Simulation summary

Tl2Al2Se3S (Pm) by MACE-MPA-0 (machine-learned potential) (remark: without LO-TO splitting) → highest zone-center phonon 446 cm⁻¹
rhombohedral HgS2SeZn2 (R3m, No. 160) by vdW-DF-cx (remark: doubtful: the gap is so narrow that the bands may be inverted) → electron effective mass 0.05 electron masses